## Nb5Ta6Ti (Immm, orthorhombic)
DFT (r2SCAN) results
CIE L*: 73
colour parameter a*: 6
CIE b*: -2
chroma C*: 6

## InSc2C (R-3m, rhombohedral)
DFT (r2SCAN) results
interband ε_2 at 3 eV: 13
interband ε_2 at 5 eV: 6.9